Relaxed structures from a DFT study of C2 adsorbed on Ru/Si-terminated CsCl-type RuSi(110) precovered with 14.4 Si per nm²

They can include metastable forms and reference structures, such as a clean host or a free molecule. Learned potentials proposed many of the starting structures, and made any amorphous part.

A slab (C2Ru32Si46), relaxed in rev-vdW-DF2 with the first 32 atoms held:
80
Lattice="10.1525 0 0 -3.3842 9.5719 0 0 0 22.5" pbc="T T F"
Ru 0.846 1.196 6
Si 3.384 1.196 6
Ru 5.922 1.196 6
Si 8.46 1.196 6
Si 0 3.59 6
Ru 2.538 3.59 6
Si 5.076 3.59 6
Ru 7.614 3.59 6
Ru -0.846 5.982 6
Si 1.692 5.982 6
Ru 4.23 5.982 6
Si 6.768 5.982 6
Si -1.692 8.375 6
Ru 0.846 8.375 6
Si 3.384 8.375 6
Ru 5.922 8.375 6
Si 0 0 8.072
Ru 2.538 0 8.072
Si 5.076 0 8.072
Ru 7.614 0 8.072
Ru -0.846 2.393 8.072
Si 1.692 2.393 8.072
Ru 4.23 2.393 8.072
Si 6.768 2.393 8.072
Si -1.692 4.786 8.072
Ru 0.846 4.786 8.072
Si 3.384 4.786 8.072
Ru 5.922 4.786 8.072
Ru -2.538 7.179 8.072
Si 0 7.179 8.072
Ru 2.538 7.179 8.072
Si 5.076 7.179 8.072
Si 3.413 1.23 10.103
Ru 5.89 1.213 10.136
Si 5.086 3.622 10.143
Ru 7.59 3.584 10.14
Ru 4.229 5.983 10.147
Si 6.793 6.02 10.107
Si 3.351 8.323 10.126
Si -1.67 8.406 10.114
Ru 0.834 8.358 10.118
Ru 5.94 8.379 10.136
Ru 0.862 1.199 10.154
Si 8.436 1.157 10.151
Si -0.028 3.544 10.197
Ru 2.549 3.597 10.19
Si 1.672 5.93 10.18
Ru -0.865 5.964 10.172
Si -0.017 7.16 12.126
Si 5.069 7.203 12.142
Si 1.732 9.529 12.127
Si 0.041 0.028 12.2
Ru 2.712 0.188 12.205
Ru 9.171 2.221 12.213
Si 6.807 2.333 12.183
Si 1.73 2.384 12.195
Si 8.469 4.697 12.189
Ru 6.035 5.03 12.218
Ru 2.368 7.039 12.228
Ru 4.107 9.406 12.154
Ru 4.42 2.606 12.332
Ru 0.715 4.605 12.298
Si 3.42 4.833 12.313
Ru -2.411 7.406 12.296
Si 7.076 5.976 14.208
Si 3.973 0.853 14.273
Si 5.781 3.776 14.283
Si -0.838 8.396 14.291
Si 6.348 0.261 14.422
Si -0.019 1.177 14.425
Si 1.042 6.879 14.439
Si 4.474 8.087 14.385
Si 1.256 3.13 14.505
Si 3.274 6.059 14.528
Si 7.971 1.908 14.573
Si 6.923 8.277 14.613
Si 3.603 3.174 14.69
Si -0.134 4.909 14.691
C 8.215 4.723 15.005
C 7.483 3.563 15.144

A slab (C2Ru32Si46), relaxed in rev-vdW-DF2 with the first 32 atoms held:
80
Lattice="10.1525 0 0 -3.3842 9.5719 0 0 0 22.5" pbc="T T F"
Ru 0.846 1.196 6
Si 3.384 1.196 6
Ru 5.922 1.196 6
Si 8.46 1.196 6
Si 0 3.59 6
Ru 2.538 3.59 6
Si 5.076 3.59 6
Ru 7.614 3.59 6
Ru -0.846 5.982 6
Si 1.692 5.982 6
Ru 4.23 5.982 6
Si 6.768 5.982 6
Si -1.692 8.375 6
Ru 0.846 8.375 6
Si 3.384 8.375 6
Ru 5.922 8.375 6
Si 0 0 8.072
Ru 2.538 0 8.072
Si 5.076 0 8.072
Ru 7.614 0 8.072
Ru -0.846 2.393 8.072
Si 1.692 2.393 8.072
Ru 4.23 2.393 8.072
Si 6.768 2.393 8.072
Si -1.692 4.786 8.072
Ru 0.846 4.786 8.072
Si 3.384 4.786 8.072
Ru 5.922 4.786 8.072
Ru -2.538 7.179 8.072
Si 0 7.179 8.072
Ru 2.538 7.179 8.072
Si 5.076 7.179 8.072
Si 5.098 3.612 10.141
Ru 7.602 3.571 10.108
Ru 4.236 5.969 10.137
Si 6.792 6.031 10.121
Si -1.657 8.426 10.117
Ru 0.861 8.351 10.137
Ru 5.926 8.386 10.111
Ru 0.848 1.213 10.16
Si 3.423 1.242 10.171
Ru 5.915 1.169 10.162
Si 8.424 1.151 10.159
Si -0.023 3.563 10.175
Ru 2.52 3.609 10.164
Si 1.66 5.946 10.196
Ru -0.87 5.991 10.155
Si 3.375 8.326 10.164
Si 8.477 4.694 12.142
Si 5.081 7.141 12.146
Si 0.006 0.075 12.166
Ru 2.655 0.094 12.2
Ru 9.114 2.262 12.225
Si 1.711 2.381 12.187
Si 6.721 2.391 12.169
Ru 4.299 2.53 12.234
Si 3.473 4.799 12.243
Ru 6.073 4.908 12.188
Si -0.046 7.228 12.165
Ru -2.51 7.395 12.205
Ru 4.188 9.36 12.247
Si 1.766 9.489 12.193
Ru 0.699 4.646 12.281
Ru 2.426 7.005 12.257
Si 7.447 6.03 14.14
Si 4.211 1.034 14.307
Si -0.208 1.417 14.432
Si 1.141 3.31 14.443
Si 0.973 6.803 14.415
Si -2.861 8.67 14.428
Si 6.518 0.352 14.479
Si 7.741 2.377 14.502
Si 3.549 3.326 14.549
Si 5.84 3.95 14.539
Si 3.123 5.846 14.511
Si -0.512 4.996 14.568
Si 4.862 8.354 14.625
Si -0.485 8.733 14.56
C 5.837 5.738 15.086
C 4.735 6.565 15.125

A slab (C2Ru32Si46), relaxed in rev-vdW-DF2 with the first 32 atoms held:
80
Lattice="10.1525 0 0 -3.3842 9.5719 0 0 0 22.5" pbc="T T F"
Ru 0.846 1.196 6
Si 3.384 1.196 6
Ru 5.922 1.196 6
Si 8.46 1.196 6
Si 0 3.59 6
Ru 2.538 3.59 6
Si 5.076 3.59 6
Ru 7.614 3.59 6
Ru -0.846 5.982 6
Si 1.692 5.982 6
Ru 4.23 5.982 6
Si 6.768 5.982 6
Si -1.692 8.375 6
Ru 0.846 8.375 6
Si 3.384 8.375 6
Ru 5.922 8.375 6
Si 0 0 8.072
Ru 2.538 0 8.072
Si 5.076 0 8.072
Ru 7.614 0 8.072
Ru -0.846 2.393 8.072
Si 1.692 2.393 8.072
Ru 4.23 2.393 8.072
Si 6.768 2.393 8.072
Si -1.692 4.786 8.072
Ru 0.846 4.786 8.072
Si 3.384 4.786 8.072
Ru 5.922 4.786 8.072
Ru -2.538 7.179 8.072
Si 0 7.179 8.072
Ru 2.538 7.179 8.072
Si 5.076 7.179 8.072
Ru 0.818 1.209 10.138
Si 3.406 1.229 10.126
Ru 5.901 1.185 10.148
Ru 2.537 3.59 10.14
Ru 7.624 3.564 10.136
Ru 4.218 5.99 10.133
Ru 0.851 8.348 10.101
Si -1.677 8.391 10.144
Ru 5.926 8.366 10.124
Si 8.443 1.182 10.185
Si -0.013 3.564 10.212
Si 5.09 3.613 10.168
Ru -0.846 5.948 10.184
Si 1.664 5.957 10.175
Si 6.796 6.011 10.161
Si 3.359 8.351 10.16
Si 10.121 0.004 12.149
Ru 2.62 0.06 12.092
Si 6.747 2.404 12.149
Ru 5.981 4.861 12.148
Si 5.085 0.011 12.24
Si 1.703 2.353 12.218
Si 3.368 4.826 12.16
Ru 2.448 7.105 12.213
Si -0.005 7.23 12.18
Si 5.089 7.173 12.204
Ru -2.495 7.295 12.247
Ru 4.178 9.467 12.211
Ru 9.23 2.308 12.276
Ru 4.252 2.485 12.261
Ru 0.828 4.657 12.302
Si -1.674 4.777 12.287
Si 0.504 1.46 14.308
Si 3.524 6.412 14.402
Si -0.233 9.124 14.446
Si 6.807 0.593 14.528
Si 4.565 1.405 14.53
Si 8.03 2.584 14.529
Si 1.854 3.5 14.494
Si 4.194 3.886 14.453
Si 6.506 4.392 14.512
Si 7.835 6.278 14.538
Si 1.288 7.247 14.499
Si 4.918 8.384 14.52
Si -2.718 8.615 14.467
Si -0.153 5.409 14.562
C -0.482 2.723 15.387
C 0.271 3.861 15.484
